Cl-covered Si(111), reaction H(g) + Cl* → HCl(g) (abstraction by a radical) at a surface Si atom, 1.15 nm² cell by HSE06-D3(BJ)//r2SCAN+rVV10 (remark: not checked against measurements) => adsorption energy of the reactant before it reacts (negative values mean binding) -0.02 eV, reaction energy from separated reactants to separated products -0.37 eV, energy change from separated reactants to products still adsorbed on the surface -0.65 eV, desorption energy of the gas-phase product 0.29 eV
α-cristobalite SiO2(101) surface with a single-silanol density of 4.9 nm⁻², reaction O-H* + HfCp2Me2 → O-Hf(C5H5)2Me* + CH4 (first ligand exchange), 1.63 nm² simulation cell by RPBE//r2SCAN+rVV10 (remark: not checked against measurements) => adsorption energy of the reactant before it reacts (negative values mean binding) 0.28 eV, reaction energy from separated reactants to separated products -1.71 eV, energy change from separated reactants to products still adsorbed on the surface -1.60 eV, desorption energy of the gas-phase product -0.10 eV